Crystal, Case, Method, Ionisation energy (vertical) [eV], Adiabatic ionisation energy [eV]
gaseous Mo(MeCp), name: (methylcyclopentadienyl)molybdenum, ωB97M-V//ωB97X-D3(BJ), 5.96, 5.54